crystal & space group & method & result \\
\hline
NaMnBr2Cl & Cmcm, no. 63 & r2SCAN+U+rVV10 shifted to the HSE06 gap & n (E ∥ a, λ = 589 nm) 1.93; b-axis refractive index at 589 nm 1.91; refractive index for 589 nm light polarised parallel to the c-axis 1.88 \\
Gd3CI3 & P2_1/m, no. 11 & r2SCAN+rVV10 shifted to the HSE06 gap & b-axis refractive index at 589 nm 1.68; principal index of refraction at λ = 589 nm with vibration direction 27° from c 2.05; refractive index at 589 nm in a direction 25° from the a axis 2.90 \\